Relaxed structures from a DFT study of amorphous Co65Mo35; melt-quenched, begun with parallel moments

They can include metastable forms, forms that only their symmetry keeps from distorting, and reference structures, such as a clean host or a free molecule. Many lattices were held, and may come from another functional. Learned potentials proposed many of the starting structures, and made any amorphous part.

A cell of the glass (91 Co and 49 Mo atoms, net moment 34.3 μB), relaxed in PBEsol with its volume free:
140
Lattice="11.876 0 0 0 11.876 0 0 0 11.876" pbc="T T T"
Mo 10.183 5.18 0.127
Co 4.863 9.218 0.093
Co 10.27 10.017 0.242
Co 3.431 2.12 0.325
Mo 0.815 10.524 0.252
Mo 5.844 2.668 0.496
Co 3.812 6.524 0.518
Mo 6.161 11.356 0.58
Mo 10.184 7.679 0.682
Mo 9.074 0.292 0.985
Co 1.178 8.121 1.184
Co 0.311 4.136 1.362
Co 3.554 10.782 1.373
Co 1.851 0.477 1.658
Co 7.98 2.308 1.746
Co 1.957 5.908 1.736
Co 11.452 1.684 1.763
Mo 7.282 4.735 1.758
Mo 5.762 6.91 1.753
Co 6.239 9.285 1.996
Co 9.947 3.582 2.133
Mo 4.069 4.158 2.058
Co 8.021 7.77 2.105
Mo 3.551 8.528 2.065
Mo 4.511 0.968 2.163
Co 9.225 5.856 2.248
Mo 8.779 10.086 2.245
Co 11.175 11.295 2.245
Co 11.611 6.439 2.313
Co 11.315 9.031 2.398
Co 1.613 10.092 2.51
Mo 1.93 2.617 2.612
Co 7.127 0.19 2.847
Co 3.602 6.348 3.279
Co 5.006 10.495 3.333
Mo 6.041 2.794 3.413
Co 1.443 7.823 3.475
Mo 9.588 1.088 3.58
Co 5.632 5.225 3.61
Co 11.475 3.035 3.702
Co 8.379 3.687 3.715
Co 0.436 0.707 3.807
Mo 1.238 4.928 3.798
Mo 9.96 7.723 3.843
Co 10.384 5.121 4.014
Mo 2.829 11.664 4.027
Co 5.171 7.975 4.053
Mo 7.345 9.157 4.128
Co 3.716 2.054 4.276
Co 9.986 10.075 4.252
Mo 7.675 6.345 4.387
Co 3.104 9.233 4.402
Co 5.507 0.545 4.5
Co 3.487 4.304 4.601
Mo 0.543 10.06 4.627
Co 0.09 6.699 4.923
Co 7.608 1.802 5.01
Co 1.49 2.673 5.092
Co 2.487 6.525 5.309
Mo 8.074 11.258 5.305
Co 6.714 4.206 5.531
Mo 11.128 1.823 5.746
Mo 4.929 5.972 5.747
Mo 5.187 10.275 5.726
Co 5.347 2.444 5.882
Co 11.487 4.356 5.929
Co 9.857 6.449 5.908
Co 10.726 11.417 5.904
Co 1.377 0.32 5.961
Mo 9.055 3.841 5.97
Co 1.502 8.433 6.101
Co 8.731 8.611 6.115
Co 3.778 0.632 6.277
Mo 6.445 8.049 6.323
Co 3.909 8.129 6.298
Co 11.031 8.766 6.274
Co 1.788 4.63 6.433
Co 2.888 10.322 6.54
Co 3.274 2.958 6.61
Co 6.377 0.515 6.675
Co 8.919 0.97 7.019
Mo 7.718 5.977 7.166
Co 7.205 2.586 7.292
Mo 0.324 6.509 7.308
Co 7.075 10.202 7.517
Co 3.107 6.133 7.587
Mo 0.636 10.541 7.555
Co 10.44 2.874 7.738
Mo 5.184 4.228 7.723
Mo 1.308 1.985 7.82
Co 10.094 5.228 7.816
Mo 9.487 10.346 7.791
Co 9.794 7.595 8.039
Co 11.054 0.586 8.053
Co 4.858 11.23 8.075
Co 5.371 6.729 8.152
Co 5.143 8.978 8.189
Mo 4.608 1.809 8.33
Mo 2.698 8.362 8.364
Co 2.663 11.758 8.406
Co 0.233 4.327 8.462
Co 8.267 3.962 8.642
Co 0.13 8.454 8.603
Mo 2.538 4.05 8.854
Mo 7.013 0.335 9.01
Mo 7.446 8.203 9.005
Mo 9.235 1.519 9.466
Co 6.612 2.688 9.612
Co 8.835 6.119 9.584
Co 1.52 6.378 9.597
Mo 6.527 5.285 9.682
Co 0.918 0.342 9.814
Co 11.523 2.217 9.764
Co 11.079 6.382 9.814
Co 1.587 9.997 9.808
Mo 10.932 10.531 9.824
Co 2.807 1.84 9.919
Co 10.105 4.083 9.876
Co 3.95 9.827 9.929
Co 6.212 10.167 9.94
Mo 3.919 5.962 9.97
Co 9.527 8.497 10.262
Co 4.476 3.491 10.353
Co 5.563 7.644 10.495
Co 8.559 10.931 10.497
Co 5.101 1.026 10.69
Co 0.458 4.206 10.75
Co 0.083 8.424 10.907
Mo 2.61 8.205 11.168
Mo 3.099 11.61 11.152
Co 7.537 1.305 11.336
Co 7.879 3.872 11.307
Co 10.99 0.453 11.405
Mo 1.002 1.981 11.719
Mo 7.78 6.597 11.664
Mo 2.554 4.381 11.817
Mo 7.5 9.122 11.792
Mo 9.929 2.599 11.864
Co 5.596 5.086 11.859
Co 0.519 6.267 11.851

A cell of the glass (91 Co and 49 Mo atoms, net moment 29.8 μB), relaxed in PBEsol with its volume free:
140
Lattice="11.8695 0 0 0 11.8695 0 0 0 11.8695" pbc="T T T"
Co 2.829 0.585 0.028
Co 1.199 2.472 0.095
Co 5.407 3.404 0.081
Co 6.7 5.511 0.068
Mo 9.711 2.643 0.195
Co 11.451 0.722 0.307
Co 10.69 6.568 0.305
Co 4.53 5.673 0.549
Mo 3.518 10.207 0.489
Co 3.651 7.84 0.581
Co 7.602 9.623 0.6
Co 1.239 10.748 0.57
Co 9.798 10.75 0.56
Mo 5.35 1.001 0.715
Co 11.699 8.796 0.768
Co 1.35 6.841 0.864
Mo 0.74 4.656 1.075
Co 7.76 11.848 1.147
Mo 6.085 7.609 1.156
Mo 9.468 8.502 1.45
Mo 3.337 2.45 1.642
Mo 7.762 3.987 1.555
Co 5.721 10.61 1.644
Co 8.422 6.376 1.672
Co 11.447 2.623 1.8
Co 10.221 4.743 1.764
Co 1.381 0.852 1.933
Co 9.734 0.749 2.082
Co 3.792 0.097 2.232
Co 2.935 4.9 2.167
Co 7.22 1.871 2.345
Mo 1.868 8.57 2.333
Mo 11.475 10.746 2.305
Mo 5.291 4.055 2.381
Mo 11.209 6.97 2.682
Co 8.875 10.403 2.681
Co 4.146 9.225 2.882
Mo 4.263 6.749 2.959
Co 2.074 10.715 2.96
Co 9.422 2.876 3.116
Co 1.573 2.997 3.067
Mo 6.741 8.985 3.134
Co 1.55 6.305 3.316
Co 7.095 11.683 3.494
Mo 6.724 6.129 3.564
Co 8.91 7.728 3.669
Mo 11.709 1.374 3.764
Mo 5.282 1.707 3.844
Mo 11.582 4.383 3.88
Co 7.144 3.709 4.054
Mo 9.151 5.273 4.096
Co 4.91 11.098 4.108
Mo 2.726 1.018 4.227
Co 10.523 9.392 4.22
Co 0.734 8.404 4.483
Co 0.467 11.088 4.55
Mo 9.612 11.865 4.522
Co 2.371 4.415 4.596
Co 7.984 1.7 4.683
Co 3.028 7.764 4.728
Co 4.819 4.375 4.767
Co 8.091 9.828 4.854
Co 10.679 6.916 5.132
Mo 2.81 10.071 5.21
Co 10.269 2.56 5.282
Co 0.914 2.528 5.51
Co 0.892 6.174 5.513
Co 5.083 6.695 5.48
Co 7.318 7.559 5.484
Mo 5.493 9.181 5.484
Co 6.924 5.254 5.903
Mo 6.818 11.625 5.961
Mo 6.141 2.679 6.146
Co 4.458 0.523 6.179
Co 10.808 4.802 6.234
Mo 3.334 2.823 6.293
Co 8.585 3.723 6.253
Mo 9.436 8.42 6.259
Co 1.904 0.331 6.366
Co 11.398 0.661 6.377
Mo 3.115 5.85 6.457
Mo 0.097 9.919 6.47
Co 9.456 10.912 6.595
Co 1.654 8.074 6.702
Co 1.159 4.34 6.947
Co 3.96 8.281 7.046
Mo 8.618 1.484 7.094
Co 5.1 4.788 7.222
Mo 8.852 5.907 7.247
Co 7.438 9.429 7.162
Co 10.936 2.827 7.49
Co 2.644 10.159 7.609
Mo 11.268 7.142 7.795
Mo 6.226 7.157 7.777
Mo 5.233 10.484 7.955
Co 6.224 0.912 8.082
Mo 1.214 2.036 8.083
Co 7.043 3.631 8.195
Co 4.778 2.67 8.275
Mo 3.329 0.488 8.436
Co 1.63 6.235 8.364
Co 0.711 11.322 8.38
Co 3.049 4.188 8.455
Mo 10.348 9.746 8.481
Co 11.463 4.832 8.616
Co 3.991 6.477 8.639
Co 8.102 11.269 8.582
Mo 10.424 0.582 8.673
Co 8.744 7.935 8.721
Mo 1.123 8.739 8.973
Mo 9.305 3.794 9.063
Co 8.037 1.697 9.464
Co 7.458 5.853 9.479
Mo 6.771 9.11 9.528
Mo 3.924 8.836 9.573
Co 9.879 6.142 9.672
Mo 5.233 4.654 9.811
Mo 1.306 4.009 9.983
Co 2.268 10.694 10.116
Co 1.209 0.932 10.219
Co 5.807 1.813 10.214
Co 11.204 2.273 10.19
Mo 3.48 2.262 10.428
Co 0.405 6.49 10.444
Co 10.755 8.238 10.441
Co 8.973 9.85 10.441
Co 7.361 3.681 10.532
Co 5.493 7.104 10.517
Co 4.566 11.494 10.451
Mo 11.59 10.63 10.635
Mo 2.824 6.397 10.66
Mo 6.947 11.474 10.722
Co 9.44 0.466 10.831
Co 11.046 4.482 11.009
Mo 8.221 7.453 11.154
Co 1.687 8.633 11.245
Co 8.922 5.072 11.534
Co 5.485 9.344 11.482
Co 2.984 4.184 11.717
Co 7.481 1.912 11.849

A cell of the glass (91 Co and 49 Mo atoms, net moment 34.2 μB), relaxed in PBEsol with its volume free:
140
Lattice="11.8837 0 0 0 11.8837 0 0 0 11.8837" pbc="T T T"
Co 8.746 7.495 0.048
Co 2.089 2.485 0.072
Mo 9.703 4.952 0.16
Co 0.654 8.583 0.291
Mo 6.845 9.036 0.264
Mo 7.798 2.381 0.429
Co 2.801 4.729 0.385
Co 0.224 4.882 0.351
Mo 9.979 0.15 0.591
Mo 4.83 1.174 0.586
Co 3.231 6.994 0.634
Co 10.368 9.408 0.643
Co 7.434 4.77 1.041
Co 0.417 10.916 1.027
Mo 5.048 5.561 1.148
Co 10.824 7.008 1.205
Co 4.754 8.609 1.296
Mo 3.203 10.647 1.348
Co 11.737 2.333 1.352
Co 8.223 10.479 1.429
Co 6.867 7.176 1.709
Co 5.602 10.916 1.72
Co 3.79 3.125 1.775
Mo 1.141 6.439 1.846
Mo 1.94 1.137 1.99
Co 1.487 3.753 2.077
Co 2.475 8.511 2.185
Mo 7.352 0.586 2.285
Co 9.675 1.858 2.441
Mo 6.141 2.992 2.382
Co 8.91 6.062 2.402
Mo 9.056 8.441 2.415
Mo 10.84 4.382 2.548
Co 3.122 5.584 2.748
Mo 0.078 8.983 2.768
Co 10.183 10.67 2.759
Co 11.695 0.504 2.993
Co 4.159 0.778 2.979
Co 8.451 3.753 2.956
Co 6.437 9.141 2.972
Co 1.714 10.762 3.133
Co 6.73 5.429 3.195
Mo 4.775 7.161 3.403
Mo 4.063 9.667 3.824
Co 4.776 4.286 3.875
Mo 11.09 6.751 3.886
Co 1.087 5.115 3.994
Co 8.112 10.348 4.021
Mo 0.185 2.67 4.125
Mo 2.811 2.993 4.063
Co 5.881 11.335 4.05
Co 7.696 1.786 4.19
Co 9.424 0.337 4.279
Co 2.005 7.584 4.296
Mo 7.59 7.52 4.404
Co 10.014 8.86 4.609
Co 1.731 0.629 4.694
Co 11.705 10.661 4.731
Mo 5.287 1.836 4.812
Co 9.712 2.753 4.822
Co 6.861 3.825 4.806
Mo 8.749 5.316 4.863
Co 2.024 9.912 5.181
Co 11.026 4.68 5.304
Mo 3.166 5.629 5.331
Co 5.752 5.797 5.341
Co 11.245 0.83 5.491
Co 4.559 7.739 5.725
Mo 6.313 9.506 5.745
Mo 3.891 11.744 5.727
Co 0.779 6.332 6.026
Mo 7.148 0.033 6.06
Co 10.418 6.975 6.233
Mo 0.137 8.805 6.232
Mo 9.485 10.59 6.222
Co 3.156 2.052 6.305
Co 4.771 3.837 6.32
Mo 1.527 3.93 6.321
Co 7.214 2.412 6.46
Co 8.603 8.331 6.523
Co 3.959 9.655 6.637
Co 11.228 2.778 6.788
Co 9.149 3.875 6.859
Co 6.734 7.141 6.869
Mo 2.428 7.886 7.037
Mo 9.332 1.339 7.065
Co 6.975 4.748 7.097
Mo 1.14 1.135 7.221
Co 1.903 10.524 7.363
Co 11.504 11.088 7.399
Co 11.174 5.102 7.565
Mo 5.28 1.657 7.749
Mo 4.42 6.012 7.727
Co 5.432 11.052 7.745
Mo 8.884 6.109 7.809
Co 7.582 9.991 7.831
Co 3.183 3.45 8.178
Co 1.897 5.592 8.162
Co 5.353 8.412 8.176
Co 3.249 0.497 8.281
Co 0.102 7.222 8.28
Mo 10.182 9.016 8.382
Co 0.609 3.508 8.546
Co 7.786 2.744 8.596
Co 7.247 0.3 8.745
Co 9.545 11.37 8.696
Mo 5.6 3.986 8.98
Co 6.481 6.197 9.063
Mo 3.624 10.029 9.147
Mo 11.082 1.196 9.301
Mo 9.887 3.589 9.262
Co 3.096 7.474 9.302
Co 1.133 11.543 9.307
Mo 1.042 9.182 9.408
Mo 7.797 8.143 9.484
Co 1.737 1.896 9.639
Co 6.338 10.062 9.74
Co 4.954 0.245 9.936
Co 11.44 5.441 9.91
Co 8.944 5.978 10.047
Co 2.093 4.302 10.144
Co 8.804 1.185 10.237
Co 6.472 2.012 10.282
Mo 3.944 2.497 10.323
Co 4.278 5.512 10.473
Co 7.599 4.16 10.55
Mo 10.75 7.772 10.596
Mo 4.995 7.897 10.637
Co 11.28 10.59 10.581
Mo 8.866 10.172 10.668
Co 0.121 3.183 10.777
Mo 1.54 6.646 10.79
Mo 2.656 0.007 11.111
Co 6.784 6.353 11.326
Co 2.79 9.016 11.312
Co 0.342 0.863 11.392
Co 4.772 10.337 11.433
Mo 6.927 11.767 11.456
Co 10.065 2.545 11.716
Co 5.516 3.642 11.793
